First-principles data

MACE-MPA-0 (machine-learned potential) run on Ba3RuCu2O9 (P-3m1), neutral H interstitial, 30-atom cell, from the pure elements finished: E_f = -1.4 eV
PBEsol run on Pd2Pt4Mg2B(101) slab (I4/mmm), film thickness 13.9 Å finished: electron work function = 5.1 eV
r²SCAN run on CaBaO2 (Pnma), Rb_Ba defect, 1 out of 8 finished: lattice parameter a = 6.211 Å, unit cell dimension b = 3.756 Å, c-axis lattice parameter = 12.16 Å, mean dopant-site bond length (CN = 7) = 2.938 Å, per-atom volume change ΔV/V0 = 0.725 %
mBEEF run on Ti2Si3 (P63/mmc), neutral v_Si defect (7-fold site), calculated in a cell of 40 atoms finished: density of states within about 0.4 eV of the Fermi energy = 0.527 states/eV per atom